{"compound": "4H-silicon carbide", "system": "C_Si-Cl_C, 4H polytype, charge 0, spin 1/2, on the hexagonal site of C and the quasi-cubic site of Si, about Cs symmetry, nucleus: C with 4 Si at 1.83 to 1.91 Å, 1.83 Å from the atom with the most spin, mean of 2 alike", "method": "DD-PBE0 on HSE06 geometries", "¹³C Fermi contact term a [MHz]": 23.2, "anisotropic ¹³C HFC A_aniso (A∥ = A_iso + 2A_aniso) [MHz]": 2.09, "site spin magnetisation (Voronoi-cell integration) [electrons]": 0.031}
{"compound": "diamond (carbon)", "system": "Mg_C-S_C, charge +1, spin 1/2, about C3v symmetry, nucleus: C with 4 C at 1.47 to 1.57 Å, 1.47 Å from the atom with the most spin, mean of 6 alike", "method": "HSE06 hybrid DFT", "¹³C Fermi contact term a [MHz]": -8.48, "anisotropic ¹³C HFC A_aniso (A∥ = A_iso + 2A_aniso) [MHz]": 0.56, "site spin magnetisation (Voronoi-cell integration) [electrons]": -0.002, "site-projected net spin of s character (PAW sphere) [electrons]": -0.001, "PAW-sphere p spin population of the atom [electrons]": -0.004}